First-principles data

4H-CSi (space group P63mc), complex of C-site N and N at an interstitial site, cubic-like C lattice site (k), N↑ − N↓ = 1 at charge +1 and 0 at charge 0 (moments in μB), local-minimum but not lowest-energy structure at charge 0 / r2SCAN (remark: it has rearranged away from the named sites; such values missed their lab check) / lattice relaxation energy in charge state +1, starting from the relaxed structure of charge state 0: 1.09 eV / Huang–Rhys factor for lattice relaxation after the charge-state change 0 → +1, evaluated in charge state +1: 22 / effective harmonic phonon energy of the q = +1 potential energy curve in the +1/0 configuration coordinate diagram: 48 meV / lattice relaxation energy in charge state 0, starting from the relaxed structure of charge state +1: 0.93 eV / Huang–Rhys factor for lattice relaxation after the charge-state change +1 → 0, evaluated in charge state 0: 16 / effective harmonic phonon energy of the q = 0 potential energy curve in the +1/0 configuration coordinate diagram: 56 meV
C (space group Fd-3m), Li on C's site, net spin 3 μB at charge 0 and 2 μB at charge -1 / HSE06 (remark: the spin is unsure; such values missed their lab check) / lattice relaxation energy in charge state 0, starting from the relaxed structure of charge state -1: 0.18 eV / Huang–Rhys factor for lattice relaxation after the charge-state change -1 → 0, evaluated in charge state 0: 2.0 / effective harmonic phonon energy of the q = 0 potential energy curve in the 0/-1 configuration coordinate diagram: 90 meV / lattice relaxation energy in charge state -1, starting from the relaxed structure of charge state 0: 0.18 eV / Huang–Rhys factor for lattice relaxation after the charge-state change 0 → -1, evaluated in charge state -1: 2.0 / effective harmonic phonon energy of the q = -1 potential energy curve in the 0/-1 configuration coordinate diagram: 91 meV
Si, substitutional Cd dopant, total magnetic moment 1 μB for q = -1 and 0 μB for q = -2 / HSE06 (remark: such values missed their lab check) / lattice relaxation energy in charge state -1, starting from the relaxed structure of charge state -2: 0.12 eV / Huang–Rhys factor for lattice relaxation after the charge-state change -2 → -1, evaluated in charge state -1: 5.7 / effective harmonic phonon energy of the q = -1 potential energy curve in the -1/-2 configuration coordinate diagram: 22 meV / lattice relaxation energy in charge state -2, starting from the relaxed structure of charge state -1: 0.14 eV / Huang–Rhys factor for lattice relaxation after the charge-state change -1 → -2, evaluated in charge state -2: 5.9 / effective harmonic phonon energy of the q = -2 potential energy curve in the -1/-2 configuration coordinate diagram: 24 meV
beta-Ga2O3 (space group C2/m), vacancy of Ga next to interstitial H, on the Ga site with 4 O neighbours at a mean 1.84 Å, net spin 1 μB at charge -1 and 0 μB at charge -2, in a metastable form at charge -1 / DD-r²SCAN (remark: such values missed their lab check) / lattice relaxation energy in charge state -1, starting from the relaxed structure of charge state -2: 1.35 eV / Huang–Rhys factor for lattice relaxation after the charge-state change -2 → -1, evaluated in charge state -1: 33 / effective harmonic phonon energy of the q = -1 potential energy curve in the -1/-2 configuration coordinate diagram: 36 meV / lattice relaxation energy in charge state -2, starting from the relaxed structure of charge state -1: 1.47 eV / Huang–Rhys factor for lattice relaxation after the charge-state change -1 → -2, evaluated in charge state -2: 33 / effective harmonic phonon energy of the q = -2 potential energy curve in the -1/-2 configuration coordinate diagram: 40 meV
HfO4Zr (space group Pc), Hf-site Fe, total magnetic moment 5 μB for q = +1 and 6 μB for q = 0 / DD-r²SCAN (remark: the same atoms are lower as another defect; the spin is unsure; such values missed their lab check) / lattice relaxation energy in charge state +1, starting from the relaxed structure of charge state 0: 0.89 eV / Huang–Rhys factor for lattice relaxation after the charge-state change 0 → +1, evaluated in charge state +1: 23 / effective harmonic phonon energy of the q = +1 potential energy curve in the +1/0 configuration coordinate diagram: 31 meV / lattice relaxation energy in charge state 0, starting from the relaxed structure of charge state +1: 1.28 eV / Huang–Rhys factor for lattice relaxation after the charge-state change +1 → 0, evaluated in charge state 0: 35 / effective harmonic phonon energy of the q = 0 potential energy curve in the +1/0 configuration coordinate diagram: 31 meV
rutile (O2Ti), Ti-site W, total magnetic moment 0 μB for q = +2 and 1 μB for q = +1 / DD-r²SCAN (remark: depends on the cell's size; from an extrapolated curve; such values missed their lab check) / lattice relaxation energy in charge state +1, starting from the relaxed structure of charge state +2: 0.92 eV / Huang–Rhys factor for lattice relaxation after the charge-state change +2 → +1, evaluated in charge state +1: 27
wurtzite ZnO (space group P63mc), Ga on Zn's site next to a vacancy of O, net spin 0 μB at charge +3 and 1 μB at charge +2, in a metastable form at charge +3 / DD-r²SCAN (remark: one charge is never the lowest (negative U); the pair isn't bound at some charges; such values missed their lab check) / lattice relaxation energy in charge state +3, starting from the relaxed structure of charge state +2: 1.36 eV / Huang–Rhys factor for lattice relaxation after the charge-state change +2 → +3, evaluated in charge state +3: 73 / effective harmonic phonon energy of the q = +3 potential energy curve in the +3/+2 configuration coordinate diagram: 16 meV / effective harmonic phonon energy of the q = +2 potential energy curve in the +3/+2 configuration coordinate diagram: 20 meV
rutile SnO2 (space group P42/mnm), Mo on Sn's site, net spin 1 μB at charge +1 and 2 μB at charge 0 / HSE06 (remark: such values missed their lab check) / lattice relaxation energy in charge state +1, starting from the relaxed structure of charge state 0: 0.83 eV / Huang–Rhys factor for lattice relaxation after the charge-state change 0 → +1, evaluated in charge state +1: 12 / effective harmonic phonon energy of the q = +1 potential energy curve in the +1/0 configuration coordinate diagram: 64 meV / lattice relaxation energy in charge state 0, starting from the relaxed structure of charge state +1: 0.82 eV / Huang–Rhys factor for lattice relaxation after the charge-state change +1 → 0, evaluated in charge state 0: 12 / effective harmonic phonon energy of the q = 0 potential energy curve in the +1/0 configuration coordinate diagram: 62 meV
hexagonal GeO2, O-site F, total magnetic moment 0 μB for q = +1 and 1 μB for q = 0 / r2SCAN (remark: one charge is never the lowest (negative U); such values missed their lab check) / lattice relaxation energy in charge state +1, starting from the relaxed structure of charge state 0: 2.27 eV
alpha-Al2O3 (space group R-3c), Al-site As, total spin moment of 1 μB in the -3 charge state and 0 μB in the -4 charge state, with a metastable structure in the -3 charge state / HISS (remark: one charge is never the lowest (negative U); an unsure charge correction; such values missed their lab check) / lattice relaxation energy in charge state -3, starting from the relaxed structure of charge state -4: 1.67 eV / Huang–Rhys factor for lattice relaxation after the charge-state change -4 → -3, evaluated in charge state -3: 54 / effective harmonic phonon energy of the q = -3 potential energy curve in the -3/-4 configuration coordinate diagram: 25 meV / lattice relaxation energy in charge state -4, starting from the relaxed structure of charge state -3: 2.05 eV / Huang–Rhys factor for lattice relaxation after the charge-state change -3 → -4, evaluated in charge state -4: 48 / effective harmonic phonon energy of the q = -4 potential energy curve in the -3/-4 configuration coordinate diagram: 37 meV
monoclinic HfO2 (space group P21/c), complex of Hf-site W and an O vacancy defect, on the 3-fold Hf-coordinated O site (mean O–Hf 2.08 Å), magnetic moment 2 μB in the +2 charge state and 1 μB in the +1 state, metastable configuration for charges +2 and +1 / HISS (remark: such values missed their lab check) / lattice relaxation energy in charge state +2, starting from the relaxed structure of charge state +1: 1.02 eV / Huang–Rhys factor for lattice relaxation after the charge-state change +1 → +2, evaluated in charge state +2: 37 / effective harmonic phonon energy of the q = +2 potential energy curve in the +2/+1 configuration coordinate diagram: 22 meV / lattice relaxation energy in charge state +1, starting from the relaxed structure of charge state +2: 1.11 eV / Huang–Rhys factor for lattice relaxation after the charge-state change +2 → +1, evaluated in charge state +1: 40 / effective harmonic phonon energy of the q = +1 potential energy curve in the +2/+1 configuration coordinate diagram: 23 meV
hexagonal La2O3 (space group P-3m1), C on La's site, net spin 1 μB at charge -2 and 2 μB at charge -3, in a metastable form at charge -3 / r2SCAN (remark: it has rearranged away from the named sites; one charge is never the lowest (negative U); the same atoms are lower as another defect; from an extrapolated curve; such values missed their lab check) / lattice relaxation energy in charge state -3, starting from the relaxed structure of charge state -2: 0.79 eV / Huang–Rhys factor for lattice relaxation after the charge-state change -2 → -3, evaluated in charge state -3: 26
monoclinic O2Zr, N at an interstitial site, total spin moment of 0 μB in the +1 charge state and 1 μB in the 0 charge state, with a metastable structure in the +1 charge state / DD-r²SCAN (remark: a lower electronic state was found; one charge is never the lowest (negative U); such values missed their lab check) / lattice relaxation energy in charge state +1, starting from the relaxed structure of charge state 0: 2.09 eV
cubic Y2O3 (space group Ia-3), Cl on O's site, net spin 0 μB at charge +1 and 1 μB at charge 0 / HISS (remark: from an extrapolated curve; such values missed their lab check) / lattice relaxation energy in charge state 0, starting from the relaxed structure of charge state +1: 1.30 eV / Huang–Rhys factor for lattice relaxation after the charge-state change +1 → 0, evaluated in charge state 0: 33
GaInO4Zn (space group P2/m), complex of Zn-site Li and Zn-site Li, cation-ordered structure, total magnetic moment 0 μB for q = 0 and 1 μB for q = -1, metastable configuration at q = -1 / r2SCAN (remark: less sure for a partly filled level; one charge would lose its carrier to a band; from an extrapolated curve; such values missed their lab check) / lattice relaxation energy in charge state 0, starting from the relaxed structure of charge state -1: 1.99 eV / lattice relaxation energy in charge state -1, starting from the relaxed structure of charge state 0: 3.99 eV
α-CaF2, F-site O, total magnetic moment 0 μB for q = +1 and 1 μB for q = 0 / r2SCAN (remark: such values missed their lab check) / lattice relaxation energy in charge state 0, starting from the relaxed structure of charge state +1: 5.19 eV